First-principles data

Crystal; Space group; System; Method; Remark; Result
two-atom system of uncharged Ga and Lu in free space; -; pair energy minus the sum of the isolated-atom energies, lowest state found; scalar-relativistic LDA; not checked against measurements; interatomic potential energy U(r) at r = 2.4 Å -1.957 eV
gas-phase dissociative ionization e⁻ + InMe2(SiMe3) → InMe2 + SiMe3⁺ + 2 e⁻; -; -; r²SCAN-D4//ωB97X-D3(BJ); not checked against measurements; thermodynamic threshold energy at 0 K 8.70 eV
CoSi2; -; open step edge parallel to [11-2] between (111) terraces, C1 (fluorite) structure, non-reconstructed stepped (132) surface, whole Si-Co-Si sandwich outermost, one-layer steps between 7.5 Å terraces, energetically most favourable edge in PBEsol halfway between the chemical potential limits, edge coordination down to 5 at Si, surplus of 1 Si per step period over crystal and terraces; RPBE on rescaled PBEsol geometries; the same calculation in r2SCAN+rVV10 missed its lab check; "step energy per repeat unit at the midpoint of the pure-element chemical potential limits 1219 meV; step formation energy β per unit length (chemical potentials halfway between the elemental limits) 184.8 meV/Å; step formation energy per period in the Co-rich limit (μ_Co of pure Co) 1536 meV; step formation energy per period in the Si-rich limit (μ_Si of pure Si) 901 meV"
zinc blende Al0.67Sc0.33N with Gd on 16.7% of the cation sites; -; stress-free, one quasi-random Al24Sc16Gd8N48 cell; r2SCAN; not checked against measurements; a 4.692 angstrom
the reaction Mo(CH2CHCH2)Cp(CO)2* + O* → MoCp(CO)2* + CH2CH(CH2)O* on Mo(110); -; -; r²SCAN+rVV10//rev-vdW-DF2; this method puts whole depositions too far uphill; surface reaction energy ΔE, each adsorbate in its own cell 0.54 eV
the gas-phase dissociation Zr(SiH3)(OMe)3 → Zr(SiH3)(OMe)2 + OCH3; -; -; PBE0-D3(BJ)//ωB97X-D3(BJ); not checked against measurements; 0 K bond dissociation energy 4.95 eV
Σ55 (9-52)[11-2] symmetric tilt grain boundary in fcc Al; -; -; RPBE; not checked against measurements; work of separation 1.35 J/m^2
PH3 adsorption complex on clean Cu(111); -; non-dissociative adsorption, θ = 1.14 nm⁻²; RPBE; -; shortest interfacial P-Cu bond, adsorbate P to substrate Cu 2.29 angstrom
gas-phase electron-impact dissociative ionization Ge(NH2)4 + e⁻ → NH2⁺ + Ge(NH2)3 + 2e⁻; -; -; r²SCAN-D4//ωB97X-D3(BJ); not checked against measurements; thermodynamic threshold energy at 0 K 14.54 eV
amorphous SiBCN with 8% H (modelled as Si28B24N54C8H10); -; reaction B-N + H2O → B-OH + H-N of one molecule with one B-N bond, at one 1.51 Å bond picked as typical, with the attacked B bonded to 2 N and 1 C, and the leaving N to 1 B and 2 Si at angles of 124° and 140° to the bond; r²SCAN on r²SCAN+rVV10 geometries; "barely checked against measurements; the glass is a bond-switching model; this glass's gap and easiest reactions may be those of defects; probably about 0.2 eV too low, to judge by coupled cluster on molecules"; "relative TS energy ΔE_TS (w.r.t. the gas-phase reactant and guest-free glass) 1.09 eV; ΔE‡ relative to the molecule's lowest minimum beside the bond 1.42 eV"
an extra C atom in amorphous Ta36Si14N50; -; in one cell, at the highest saddle of the easiest endless path, with nearby atoms N 1.37, Ta 2.05, Ta 2.15, Ta 2.43 Å away, without zero-point energy; RPBE on rescaled r²SCAN geometries; "not checked against measurements; for H in metallic glasses such barriers are mostly above the measured ones; a learned potential made the glass"; "activation energy of permeation (per atom, from diamond) 3.11 eV; activation energy for diffusion 2.78 eV"
reaction Ru(acac)(CO)* → Ru(CO)* + acac* on Al-terminated RuAl(100); -; acac: acetylacetonate; rev-vdW-DF2; "this method missed its lab check; the top lies below the separated reactants or products"; transition-state energy relative to the adsorbed reactant 0.33 eV
aqueous cleavage of the Si-O bond of SiH-O at a corner of the cage Si4O6, whose other corners bear H (a cluster model of hydrogen silsesquioxane) by acid hydrolysis with H3O⁺; -; 3 additional explicit H₂O, etchant at 1 mol L⁻¹, associative reaction path; ωB97M-V/SMD//B3LYP-D4; "this method missed its lab check; the change with temperature is unreliable; probably too high, as the hydronium must stay beside the bond"; "Gibbs free energy of activation ΔG‡ at 80 °C for the greatest climb from the reactants or any previously reached minimum 73.4 kJ/mol; log10 k (Eyring, per bond, k in s⁻¹, 80 °C, 1 M etchant) 2.0; Gibbs free energy of activation ΔG‡ at 160 °C for the greatest climb from the reactants or any previously reached minimum 89.0 kJ/mol; log10 k (Eyring, per bond, k in s⁻¹, 160 °C, 1 M etchant) 2.2"
amorphous Si3N4 with 4.3 NH2 and 4.3 NH per nm²; -; "bis(ethylcyclopentadienyl)ruthenium adsorbed on a full inhibitor layer of CF3COOH (bound by CF3COOH + NH2* → C2O2F3* + NH3; 3.4 per nm²), 1.16 nm² cell"; HSE06-D3(BJ)//r²SCAN+rVV10; "not checked against measurements; one patch of a glass that a learned potential made; the slab has a lower form"; molecular adsorption energy (negative if bound) -0.58 eV
reactant complex (RC) of the protolysis NbI5(g) + HCOOH(g) → Nb(HCOO)I4(g) + HI(g); -; singlet spin state; ωB97M-V//ωB97X-D3(BJ); not checked against measurements; ΔH(298 K) relative to separated reactants -65.1 kJ/mol
amorphous In-Ga-Zn-O (In:Ga:Zn = 2:1:1); -; "O atom (bonded to 2 In and 1 Zn; 1.97 Å from the defect) at interstitial H (charge -1; as a hydroxyl; nearest metals Ga at 2.4 Å, In at 2.7 Å, In at 2.9 Å, Zn at 2.9 Å and In at 3.1 Å)"; r2SCAN; "not checked against measurements; a learned potential made the glass; the structure isn't a minimum in HSE06; it may ionize in a larger cell; metals trap two of the electrons, and in HSE06 such forms are almost never as stable as charge +1; includes a lasting rearrangement of the glass; without the cell's charged background, about 0.2 eV higher per unit of positive charge; with the core hole its sign may differ"; "ΔE_B(O 1s, initial state) with respect to the pristine-film O average -0.23 eV; initial-state chemical shift of the O 1s XPS binding energy from the same atom's defect-free value 0.09 eV"
Y-doped tetragonal (P42/nmc) ZrO2 with Y on 6.25% of cation sites and compensating vacancies on 1.56% of O sites; -; relaxed lattice parameters and positions (zero stress), one Zr30Y2O63 SQS, no configurational averaging; HSE06; not checked against measurements; calculated band gap (counting any defect levels) 5.69 eV
amorphous InGaZnO4 of low density (5.53 g/cm³); -; "O atom (bonded to 2 Ga and 1 Zn; 3.51 Å from the defect) at an O vacancy (charge 0; the missing O was bonded to 2 Ga and 2 Zn; nearest metals Ga at 1.2 Å, Zn at 1.8 Å, Zn at 1.9 Å, Ga at 2.6 Å and Ga at 2.9 Å)"; LAK on r²SCAN geometries; "such values missed their lab check; a learned potential made the glass"; electric quadrupole coupling constant C_Q of the O-17 nucleus 4.53 MHz
gas-phase reaction IrCp(C2H4)(CO) → IrCp(CO) + C2H4; -; -; a collision-limit estimate on ωB97M-V//PBE0-D3(BJ); "not checked against measurements; a ground state's spin is unsure"; "upper limit of log10 k∞ (k∞ in s⁻¹) at 200 °C -7.9; upper limit of log10 k∞ (k∞ in s⁻¹) at 300 °C -3.2; upper limit of log10 k∞ (k∞ in s⁻¹) at 400 °C 0.1"
clean W(110) surface; -; "HfCl4 adsorbed on a full inhibitor layer of 1,3-dimethylimidazol-2-ylidene (bound by IMe → C5H7N2* + ½ H2; 3.4 per nm²), less one molecule per cell,, 1.48 nm² surface unit cell"; r²SCAN+rVV10; "not checked against measurements; a better pose may have been missed"; molecular adsorption energy (negative if bound) -0.66 eV
cubic In3S4; Fd-3m; geometry optimized at the r²SCAN level; HSE06; -; Fermi velocity averaged over the Fermi surface 6.62 ×10⁵ m/s
La4B2CI5; C2/m; r2SCAN structure, axes b < c < a; PBEsol + Boltzmann transport with a constant mean free path; "not checked against measurements; without dispersion, so weakly bound layers or chains may lie too far apart"; "transverse Lorentz-force magnetoresistance Δρ/ρ (mean over three axes, B × MFP = 100 T nm) 2.4 %; transverse Lorentz-force magnetoresistance Δρ/ρ (mean over three axes, B × MFP = 1000 T nm) 130 %; longitudinal orbital magnetoresistance Δρ/ρ at Bℓ = 100 T nm, averaged over three axes 1.8 %; longitudinal orbital magnetoresistance Δρ/ρ at Bℓ = 1000 T nm, averaged over three axes 33 %"
gas-phase electron-impact dissociative ionization InCl2(OSiH3) + e⁻ → Cl⁺ + InCl(OSiH3) + 2e⁻; -; -; B2GP-PLYP-D3(BJ)//ωB97X-D3(BJ); not checked against measurements; thermodynamic threshold energy at 0 K 16.50 eV
otherwise H-covered Ge(001) with a (2×1) reconstruction; -; reaction H2O(g) → OH* + H* (dissociative adsorption) at the two atoms of one dimer (bare Ge and bare Ge), surface cell area 2.56 nm²; HSE06-D3(BJ)//r²SCAN+rVV10; r2SCAN+rVV10 missed its lab check on barriers; "activation energy from the adsorbed state 0.81 eV; E_TS relative to separated reactants 0.27 eV; backward reaction barrier 1.55 eV"
aqueous reaction H2O + H6O9Si3 (SMILES O[Si]1(O)O[Si](O)(O)O[Si](O)(O)O1) → Si(OH)3(OSi(OH)2(OSi(OH)3)); -; undissociated species, c = 1 mol/L, pure H2O as implicit solvent only; ωB97M-V/C-PCM//B3LYP-D4; checked against only a few measurements; free-energy change ΔG from reactants to products at 25 °C 18.5 kJ/mol
two-atom system of uncharged O and Ne in free space; -; lowest-energy spin-unrestricted solution found; scalar-relativistic r²SCAN; -; "net number of unpaired spins at a separation of 1.3 Å 0.00; net number of unpaired spins at a separation of 1.4 Å 0.00; net number of unpaired spins at a separation of 1.5 Å 2; net number of unpaired spins at a separation of 1.6 Å 2; net number of unpaired spins at a separation of 1.8 Å 2; net number of unpaired spins at a separation of 2 Å 2"
rutile-type TiO2–GeO2 superlattice with (100) interfaces; -; alternating 3 and 3 cation planes, zero stress, space group P2/m, ideal rutile axes; PBEsol on r²SCAN+rVV10 geometries; this method missed its lab check; "ion-clamped dielectric constant in the a direction 5.54; electronic dielectric constant ε_∞ along b 5.71; c-axis electronic dielectric constant 6.80"
cubic CeO2; Fm-3m; CaF2 prototype, tensile axis ∥ [110], all other σ_ij = 0; r2SCAN; past the first instability in r2SCAN; "true stress at 15% elongation 15.7 GPa; true stress at 17.5% elongation 16.9 GPa; true stress at 20% elongation 17.8 GPa; true stress at 22.5% elongation 18.4 GPa; true stress at 25% elongation 18.8 GPa; true stress at 27.5% elongation 19.0 GPa"
C2H5* dissociation into CH3* and CH2* on Rh(211); -; -; harmonic transition-state theory on RPBE//rev-vdW-DF2; -; "log10 of the rate constant of the forward reaction in s⁻¹ at 200 °C 2.6; log10 of the rate constant of the forward reaction in s⁻¹ at 300 °C 4.4; log10 of the rate constant of the forward reaction in s⁻¹ at 400 °C 5.7; log10 k_b (s⁻¹ per site, unit coverages) at 300 °C 3.5"
clean monoclinic WO3(001); -; ordered monolayer of the phosphonic acid C12H11O3P (R-PO(OH)2 → RPO3H* + H*, R = biphenyl-4-yl, H* on a surface anion); BEEF-vdW on rev-vdW-DF2 geometries; "not checked against measurements; a small difference, which magnifies errors; at one density or more, protons moved, so the layer isn't quite the equation's product"; ΔE_rxn per additional molecule for a coverage change from 1.84 to 3.69 nm⁻² (exothermic if negative) -1.8 eV
Si(001)-(2×1):H with a single P atom directly beneath the reaction site; -; "reaction Si3H8(g) + H* → SiH3* + Si2H6(g) (exchange with a surface group; the molecule's Si atom gives one of its own H atoms to the leaving group, and takes the surface's) at a surface Si atom, surface cell area 2.36 nm²"; rev-vdW-DF2//r²SCAN+rVV10; "not checked against measurements; other bonds change too"; "reaction energy from separated reactants to separated products -0.24 eV; reaction energy excluding product desorption (separated reactants to adsorbed products) -0.56 eV; E_des of the gaseous product 0.32 eV"
*CH2NC + *O → *CHNC + *OH on Co(0001); -; -; harmonic transition-state theory on optB88-vdW//rev-vdW-DF2; the same calculation in rev-vdW-DF2 missed its lab check on barriers; "base-10 logarithm of the per-site forward rate constant in s⁻¹ at 200 °C and unit coverages -0.4; base-10 logarithm of the per-site forward rate constant in s⁻¹ at 300 °C and unit coverages 1.9; base-10 logarithm of the per-site forward rate constant in s⁻¹ at 400 °C and unit coverages 3.5; log10 k_b (s⁻¹ per site, unit coverages) at 300 °C 5.0"